DFT results

Crystal	Functional	Remark	Result
surface step SiH2OC(CH3)(CHC(CH3)(O))* → SiHOC(CH3)(CHC(CH3)(O))* + H* on the Si-terminated CoSi2(111) surface	rev-vdW-DF2	this method missed its lab check; no saddle, as the path falls straight to the products	ΔE_max of the proposed path vs. adsorbed reactant 0.06 eV
Mo(N(CH3)2)3/Mo5Si3(110) (Si-terminated)	rev-vdW-DF2	-	Bader net charge Q_ads -0.25 e; ΔΦ upon adsorption (1 adsorbate per 1.68 nm²) -1.05 eV; highest harmonic vibrational frequency of the adsorbate 3033 1/cm